Ru (0001), bare, reaction HfCl4 → HfCl3* + Cl* at a full inhibitor layer of hexanethiol (bound by HexSH → C6H13S* + ½ H2; 5.7 per nm²), less one molecule per cell,, 1.57 nm² of surface per supercell / optB88-vdW//r2SCAN+rVV10 (remark: not checked against measurements; the inhibitors move aside, over an unknown barrier; the top may be a constrained point on the way into the layer) / transition-state energy (relative to the separated reactants) 0.46 eV / shift of the transition-state energy by the inhibitor (inhibited less uninhibited surface, each at its best site) 2.71 eV
carbon-doped oxide (SiCOH) with one CH3 for every three Si (amorphous Si30C10O55H30 model), reaction Si-O + H2O → Si-OH + H-O of one molecule with one Si-O bond, arithmetic mean across 3 typical bonds / PBE0-D3(BJ) on r2SCAN+rVV10 geometries (remark: barely checked against measurements; the glass is a bond-switching model; probably about 0.2 eV too low, to judge by coupled cluster on molecules; at some sites a higher saddle may lie on the way) / transition-state energy (relative to the free gas and the empty glass) 1.50 eV / activation barrier (from the molecule's lowest state beside the bond) 1.84 eV
amorphous Al2O3 with 7.2 OH per nm², reaction [C8H17S]* + MoO2Cl2 → Cl* + [C8H17S]MoO2Cl at a full inhibitor layer of 1-octanethiol (bound by OctSH + OH* → C8H17S* + H2O; 4.5 per nm²), less one molecule per cell,, 1.11 nm² cell / rev-vdW-DF2//r2SCAN+rVV10 (remark: not checked against measurements; from a constrained structure, not a true saddle; one patch of a glass that a learned potential made; the slab has a lower form; the true top may be higher) / transition-state energy (relative to the separated reactants) -0.28 eV / activation barrier (from the adsorbed state) 0.44 eV
Si(100)-(2×1), with one H on each dimer atom, reaction Si-H* + MoCl5 → Si-Cl* + MoHCl4 at a full inhibitor layer of butylphosphonic acid (bound by BuPO3H2 + H* → PC4H10O3* + H2; 5.1 per nm²), less one molecule per cell,, 1.18 nm² cell / HSE06-D3(BJ)//r2SCAN+rVV10 (remark: not checked against measurements; a structure isn't fully relaxed; from a constrained structure, not a true saddle) / transition-state energy (relative to the separated reactants) 1.32 eV / shift of the transition-state energy by the inhibitor (inhibited less uninhibited surface, each at its best site) 1.58 eV
a-SiO2 (4.1 OH/nm²), reaction O-[C4H12NSi]* + Ru(dmpd)2 → O-Ru(dmpd)* + [C4H12NSi]dmpd (Ru(dmpd)2 = bis(2,4-dimethylpentadienyl)ruthenium) at a full inhibitor layer of bis(dimethylamino)dimethylsilane (bound by SiMe2(NMe2)2 + H* → SiC4H12N* + C2H7N; 2.1 per nm²), less one molecule per cell,, 1.45 nm² of surface per supercell / ωB97M-V//r2SCAN+rVV10 (remark: not checked against measurements; from a constrained structure, not a true saddle; one patch of a glass that a learned potential made; the reference layer relaxed to a lower form; the slab has a lower form) / transition-state energy (relative to the separated reactants) 3.74 eV / activation barrier (from the adsorbed state) 4.63 eV
Pt (111), bare, reaction Hf(NMe2)4 → C8H23HfN4* + H* (by C-H scission; Hf(NMe2)4 = tetrakis(dimethylamido)hafnium) at a full inhibitor layer of trimethoxy(propyl)silane (bound by Si(nPr)(OMe)3 → SiC6H15O3* + ½ H2; 1.8 per nm²), 1.67 nm² of surface per supercell / rev-vdW-DF2//r2SCAN+rVV10 (remark: not checked against measurements) / transition-state energy (relative to the separated reactants) 0.02 eV / activation barrier (from the adsorbed state) 0.62 eV / shift of the transition-state energy by the inhibitor (inhibited less uninhibited surface, each at its best site) 2.78 eV / reaction energy (from the separated reactants to the adsorbed products) -0.99 eV
m-ZrO2(-111) hydroxylated with 4.5 bridging OH nm⁻², reaction O-H* + Ru(tmm)(CO)3 → O-Ru(CO)3(tmm·H)* (Ru(tmm)(CO)3 = tricarbonyl(trimethylenemethane)ruthenium) at a full inhibitor layer of 3-hexyne (bound by hexyne + H* → C6H11*; 3.0 per nm²), less one molecule per cell,, 1.33 nm² of surface per supercell / r2SCAN+rVV10 (remark: not checked against measurements; the reference layer relaxed to a lower form) / transition-state energy (relative to the separated reactants) 0.82 eV / activation barrier (from the adsorbed state) 1.49 eV / shift of the transition-state energy by the inhibitor (inhibited less uninhibited surface, each at its best site) 0.60 eV / reaction energy (from the separated reactants to the adsorbed products) -0.36 eV
W (110), bare, reaction HfCp(NMe2)3 → C11H22HfN3* + H* (by C-H scission; HfCp(NMe2)3 = (cyclopentadienyl)tris(dimethylamido)hafnium) at a full inhibitor layer of benzotriazole (bound by benzotriazole → C6H5N3*; 2.0 per nm²), 1.48 nm² of surface per supercell / r2SCAN+rVV10 (remark: not checked against measurements; an unconfirmed saddle) / transition-state energy (relative to the separated reactants) -0.06 eV / activation barrier (from the adsorbed state) 1.19 eV / shift of the transition-state energy by the inhibitor (inhibited less uninhibited surface, each at its best site) 3.15 eV
OSG (SiCOH) with a Si-CH2-Si to Si-O-Si ratio of 1:3 (Si32C16O48H32 cell), reaction Si-C + HF → Si-F + H-C of one molecule with one Si-C bond, for one 1.87 Å Si–C bond selected for low product energy, attacked Si coordinated by 2 O and 2 C, leaving C by 2 H and 2 Si, at 107°, 111° and 116° to the breaking bond / r2SCAN on r2SCAN+rVV10 geometries (remark: barely checked against measurements; the glass is a bond-switching model; probably about 0.2 eV too low, to judge by coupled cluster on molecules) / transition-state energy (relative to the free gas and the empty glass) 1.35 eV / activation barrier (from the molecule's lowest state beside the bond) 1.76 eV
a-HfO2 (6.7 OH/nm²), reaction O-H* + HfCp(NMe2)3 → O-Hf(C5H5)(NMe2)2* + HNMe2 (HfCp(NMe2)3 = (cyclopentadienyl)tris(dimethylamido)hafnium) at a full inhibitor layer of isopropanol (bound by iPrOH + OH* → C3H7O* + H2O; 5.0 per nm²), 1.19 nm² of surface per supercell / rev-vdW-DF2//r2SCAN+rVV10 (remark: not checked against measurements; a surface atom is drawn up, over an unknown barrier; from a constrained structure, not a true saddle; one patch of a glass that a learned potential made) / transition-state energy (relative to the separated reactants) 5.85 eV / activation barrier (from the adsorbed state) 6.54 eV / shift of the transition-state energy by the inhibitor (inhibited less uninhibited surface, each at its best site) 7.25 eV
amorphous Si3N4 with 4.3 NH2 and 4.3 NH per nm², reaction N-H* + MoO2Cl2 → N-MoO2Cl* + HCl at a full inhibitor layer of 1,2-ethanedithiol (bound by ethanedithiol + NH2* → C2H5S2* + NH3; 3.4 per nm²), less one molecule per cell,, 1.16 nm² cell / HSE06-D3(BJ)//r2SCAN+rVV10 (remark: not checked against measurements; an unconfirmed saddle; its edge-sharing tetrahedra may be unusually reactive; one patch of a glass that a learned potential made; the reference layer relaxed to a lower form; the slab has a lower form) / transition-state energy (relative to the separated reactants) -0.09 eV / activation barrier (from the adsorbed state) 1.00 eV
amorphous porous organosilicate (SiCOH) with a 2:3 molar ratio of methyl groups to silicon (Si27C18O45H54 structural model), reaction Si-CH3 + HCl → Si-Cl + CH4 of one molecule with one Si-CH3 bond, at one 1.84 Å bond picked for a low transition state, with the attacked Si bonded to O at 1.62, O at 1.62, O at 1.63 and C at 1.84 Å, and the leaving C to 3 H and 1 Si at angles of 111°, 111° and 112° to the bond / PBE0-D3(BJ) on r2SCAN+rVV10 geometries (remark: barely checked against measurements; the glass is a bond-switching model; probably about 0.2 eV too low, to judge by coupled cluster on molecules) / transition-state energy (relative to the free gas and the empty glass) 1.53 eV / activation barrier (from the molecule's lowest state beside the bond) 1.93 eV
Cu (111), bare, reaction Hf(NMe2)4 → Hf(NMe2)3* + NMe2* (Hf(NMe2)4 = tetrakis(dimethylamido)hafnium) at a full inhibitor layer of hexafluoroacetylacetone (enol) (bound by Hhfac → C5HO2F6* + ½ H2; 2.7 per nm²), 1.48 nm² of surface per supercell / optB88-vdW//r2SCAN+rVV10 (remark: not checked against measurements; from a constrained structure, not a true saddle; the inhibitors move aside, over an unknown barrier) / transition-state energy (relative to the separated reactants) 1.11 eV / activation barrier (from the adsorbed state) 1.93 eV
bare TiN(100) surface, reaction Mo(cht)(CO)3 → C10H7MoO3* + H* (by C-H scission, on the surface's metal atoms; Mo(cht)(CO)3 = tricarbonyl(cycloheptatriene)molybdenum) at a full inhibitor layer of butylphosphonic acid (bound by BuPO3H2 → PC4H10O3* + ½ H2; 5.6 per nm²), 1.78 nm² of surface per supercell / r2SCAN+rVV10 (remark: not checked against measurements; a surface atom is drawn up, over an unknown barrier; from a constrained structure, not a true saddle; its electronic state is in doubt) / transition-state energy (relative to the separated reactants) 9.35 eV / activation barrier (from the adsorbed state) 9.79 eV / shift of the transition-state energy by the inhibitor (inhibited less uninhibited surface, each at its best site) 10.07 eV
a-TiO2 (4.1 OH/nm²), reaction MoCl5 → MoCl4* + Cl* at a full inhibitor layer of butanethiol (bound by BuSH + OH* → C4H9S* + H2O; 2.7 per nm²), 1.46 nm² of surface per supercell / r2SCAN+rVV10 (remark: not checked against measurements; from a constrained structure, not a true saddle; one patch of a glass that a learned potential made) / transition-state energy (relative to the separated reactants) -0.67 eV / activation barrier (from the adsorbed state) 0.95 eV / shift of the transition-state energy by the inhibitor (inhibited less uninhibited surface, each at its best site) 0.74 eV
Si22C22O33H66 model of organosilicate glass (SiCOH) with a methyl-to-silicon ratio of 1, reaction Si-CH3 + H2O → Si-OH + CH4 of one molecule with one Si-CH3 bond, one site picked for a low-lying TS, d(Si–C) = 1.85 Å, attacked Si bound to 2 O + 2 C, leaving C to 3 H + 1 Si, ∠Si–C–X = 111°, 111°, 113° / PBE0-D3(BJ) on r2SCAN+rVV10 geometries (remark: barely checked against measurements; the glass is a bond-switching model; probably about 0.2 eV too low, to judge by coupled cluster on molecules) / transition-state energy (relative to the free gas and the empty glass) 1.74 eV / activation barrier (from the molecule's lowest state beside the bond) 2.15 eV